Simulation summary

CuHg2AlSe4 (I-4); PET-MAD-S 1.6 (machine-learned potential) (remark: without LO-TO splitting); ω_max(Γ) 348 1/cm